formula, symmetry, system, method, remark, result
cubic aluminum (Al), "Fm3̄m, cubic", "(111) cleavage with Ni replacing Al atoms at the fracture plane, 1 Ni per 4 primitive in-plane unit cells (planar density 3.63 × 10¹⁴ cm⁻²), electrically neutral cell, fracture plane between layers initially 2.30 Å apart", DFT (r2SCAN), -, "rigid separation energy (at a rigid opening of 2.2 Å) 1.943 J/m²; rigid separation energy (rigidly separated, far apart) 2.155 J/m²"
β-gallium(III) oxide, -, "Au_{Ga} center, at the 4i position with 6 O nearest neighbours at 2.00 Å on average", DD-RSH-CAM, -, emission width at 300 K (electron capture at charge +1) 0.74 eV
gaseous tris(acetylacetonato)indium (In(acac)3), -, "In atom (bonded to 6 O), free molecule", r²SCAN ΔSCF on r²SCAN+rVV10 geometries, "its lab check passed, but lacked some of these elements", core-level In 3d5/2 binding-energy shift (relative to In bonded to 3 C in gaseous InMe3) -0.72 eV; initial-state part of the In 3d5/2 shift (relative to In bonded to 3 C in gaseous InMe3) -0.66 eV; final-state (screening) part of the In 3d5/2 shift (relative to In bonded to 3 C in gaseous InMe3) -0.06 eV
"substrate-free HfO₂ film with a thickness of 5 cation layers, cut parallel to the (111) plane of the polar Pca21 crystal", -, "P ∥ c, 4 HF(ads) per face, 45 Å² cell", one-shot HSE06 on r²SCAN+rVV10 orbitals and geometries, not checked against measurements; some molecules are loosely bound and turn easily; sensitive to the arrangement of H, "change in ionisation energy from the bare film (from the bulk band edge, mean of both faces) 0.33 eV"
reaction HCOOH* → CHOH* + O* on Rh(211) precovered with 1.7 hfac per nm², -, "1.78 nm² cell, hfac: hexafluoroacetylacetonate", RPBE//rev-vdW-DF2, the search may have missed a lower arrangement of the layer; the clean surface's cell may differ in width, "energy of the transition state less that on the clean surface, both relative to the gas 0.22 eV"
(110)-twinned MnP-type NiSi with Ni replaced by Co at the twin boundary, -, solute coverage 2.94 atoms/nm², PBEsol + Landauer transport, the same calculation in r2SCAN missed its lab check on pure metals' clean boundaries; the solute hardly binds there; the solute's site lies off the boundary plane; may not be converged, specific resistance added to the clean boundary's -0.010 fΩ m²; specific resistance 1.14 fΩ m²; mean electron reflection probability 41.3 %; Landauer conductance per area 0.3620 ×10¹⁵ S/m²
α-cristobalite SiO₂ (101) with a trimethylsiloxy grafting density of 2.4 nm⁻² and a surface OH density of 2.4 nm⁻², -, "surface C atom (bonded to 3 H, and to N of the adsorbate; 1.6 Å below the adsorbate-free surface's top heavy atom) beside reacted NF3 (split into CH3F2N (with CH3 from the slab, with no bond to the surface) and F (on Si)), at a coverage of 0.61/nm²", r²SCAN on r²SCAN+rVV10 geometries, one of several forms of this termination; other products may be lower, "Bader charge of C (ground state) 0.27 e; Bader charge of C (with the core hole, counting its charge) -0.80 e"
(112̄0) 180° domain wall in wurtzite CuI, -, armchair IDB, r²SCAN+rVV10, -, mean bond length of Cu (inside a domain) 2.589 Å; mean bond length of Cu (at the wall) 2.612 Å; mean bond length of Cu (at the moving wall's transition state) 2.605 Å
isolated Li⁰–Na⁰ atom pair, -, "lowest-energy state found, with respect to the isolated atoms", scalar-relativistic LDA, not checked against measurements, interaction energy (2 Å apart) -0.098 eV; interaction energy (2.2 Å apart) -0.506 eV; interaction energy (2.4 Å apart) -0.759 eV
(2×2)-O_fcc/Ir(111) at θ_O = 0.25, -, "C atom (bonded to O and Co, and to O of the surface) of intact adsorbed CoCp(CO)2, at a coverage of 0.98/nm²", r²SCAN ΔSCF on r²SCAN+rVV10 geometries, "its lab check passed, but had no case like this; partly dissociated, with a bond stretched by over 18%; at best metastable, as a reacted form is lower; a bond of the surface opens", "core-level C 1s binding energy (from the Fermi level, calibrated to one measured line) 286.20 eV"
clean (111) facet of Cu, -, "(cyclopentadienyl)tris(dimethylamido)hafnium adsorbed on a full inhibitor layer of ethanol (bound by EtOH → C2H5O* + ½ H2; 4.7 per nm²), 1.48 nm² supercell", transition-state theory on optB88-vdW//r²SCAN+rVV10, not checked against measurements; with estimated vibrations, log10 of the rate constant of molecular desorption in s⁻¹ (150 °C) 11.1; log10 of the rate constant of molecular desorption in s⁻¹ (250 °C) 12.6
interstitial O in amorphous InGaZnO4, -, "at a site where it rests at charge 0 as a peroxide ion, with O bonded to Ga at 2.04 Å, Zn at 2.16 Å, In at 2.27 Å, and O bonded to Ga at 2.06 Å, Ga at 2.15 Å, In at 2.42 Å, Fermi level at the conduction band minimum, against ½O2", DFT (r2SCAN), "a learned potential made the glass; not checked against measurements, and a related check on crystals missed; a single hole may be bound too weakly; one site in one model", formation energy (charge -1) 0.03 eV
"one Ta atom on free-standing monolayer h-BN with a single B vacancy, at 6% biaxial tension", -, -, RPBE on r²SCAN+rVV10 geometries, the same calculation in r2SCAN+rVV10 missed its lab check, "binding energy (at its deepest site, against the free atom, positive if bound) 11.45 eV; energy relative to the free atom (at the transition state for passing through) -11.36 eV"
near-interface oxygen vacancy in a-Al₂O₃/a-In₃GaZn₂O₈, -, "mixed Ga/In/Zn coordination (1/1/1), 2.8 Å inside a-In₃GaZn₂O₈ from interface 2", hybrid DFT (HSE06), one site in one model; shallow levels aren't counted; includes a wider rearrangement of the stack; a lower structure may be missing, stable charge across the gap of amorphous In3GaZn2O8 2 e
ion-pair production in the gas phase (e + RhHF₂ → RhF₂⁺ + H⁻ + e), -, -, r²SCAN-D4//ωB97X-D3(BJ), not checked against measurements, thermochemical threshold energy at 0 K 12.22 eV
gaseous In(acac), -, name: (acetylacetonato)indium, ωB97M-V//ωB97X-D3(BJ), the ion is at best metastable, C 2p share of the extra electron's orbital in the relaxed anion 62 %; O 2p share of the extra electron's orbital in the relaxed anion 23 %; H 1s share of the extra electron's orbital in the relaxed anion 9 %; share of the extra electron's orbital in the relaxed anion that lies outside the free atoms' occupied shells 6 %; root-mean-square radius of the extra electron's orbital in the relaxed anion 2.1 Å
Al(N(CH₃)₂)2* → Al(N(CH₃)₂)* + N(CH₃)₂* on the Al/Sc-terminated Al₃Sc(111) surface, -, -, rev-vdW-DF2, this method missed its lab check, activation barrier from the adsorbed reactant 0.73 eV
gas-phase reaction Rh(CO)4 → Rh(CO)3 + CO, -, -, r²SCAN-D4//PBE0-D3(BJ), not checked against measurements, bond dissociation enthalpy at 298 K 116.7 kJ/mol
the reaction CH2* → CH* + H* on Si-terminated C49-TiSi2(021) (axes a < c < b), -, -, r²SCAN+rVV10//rev-vdW-DF2, not checked against measurements, reaction energy (each species adsorbed separately) -0.45 eV
β-silicon nitride, -, "C_{Si}–O_{N} pair, charge -1, C1 symmetry, local vibrational mode: the 2nd highest of 2, mainly a stretch of Si-C, in a phonon gap", DFT (r2SCAN), "its lab check passed, but had no case like this; may lie within the host's longitudinal optical band", isotope shift of the harmonic wavenumber (¹³C in place of ¹²C at the defect's C) -4.8 cm-1
gas-phase dissociative ionization e⁻ + HMe-amd → Me-amd + H⁺ + 2 e⁻, -, "parent molecule: N,N'-dimethylacetamidine", B2GP-PLYP-D3(BJ)//ωB97X-D3(BJ), this method's mean absolute error is over its lab check's limit, thermochemical threshold energy at 0 K 17.64 eV
[Ti(OH)₄(H₂O)₂](aq) + C₄H₆O₅ ⇌ [Ti(C₄H₃O₅)(OH)(H₂O)₂](aq) + 3 H₂O, -, "ligand, in any protonation state: L-malate", PBE0-D3(BJ)/SMD//B3LYP-D4 with no outer waters, "not checked against measurements, and ωB97M-V/SMD's mean absolute error on binding constants is 8.1 log units", log10 of the equilibrium constant at 25 °C 11.8
"ZrO₂ in the antipolar Pbca structure, dual-substituted on the cation sublattice with 12.5% La and 12.5% Ta", -, "fully relaxed Zr₂₄La₄Ta₄O₆₄ supercell, one special quasi-random structure", r²SCAN+rVV10, -, effective coordination number of La 6.8; mean bond length of La 2.374 Å; effective coordination number of Zr 6.7; mean bond length of Zr 2.156 Å; effective coordination number of Ta 6.5; mean bond length of Ta 2.045 Å
anatase (titania), -, "Y_{Ti}–Hᵢ pair, charge 0, atom: O with 2 Ti at 1.91 to 1.92 Å and 1 Y at 2.24 Å, 2.2 Å from the defect", r²SCAN ΔSCF, such values missed their lab check, core-level O 1s binding-energy shift (relative to the perfect crystal) -0.28 eV; initial-state part of the O 1s shift (relative to the perfect crystal) -0.32 eV; final-state (screening) part of the O 1s shift (relative to the perfect crystal) 0.04 eV